formula; case; method; average length of the C–Cu bonds anchoring the molecules to the surface [Å]; average length of the N–Cu bonds anchoring the molecules to the surface [Å]; mean net Bader charge of the largest adsorbed fragment per molecule [e]; change in the surface-normal dipole moment per cell compared with the uninhibited surface, positive if its positive end is on the vacuum side [e Å]
clean Cu(111); inhibitor layer of pyridine (bound by pyridine → C5H4N* + ½ H2), A = 1.48 nm², θ = 0.7 molecules nm⁻²; r²SCAN+rVV10; 2.08; 1.96; -0.35; 0.72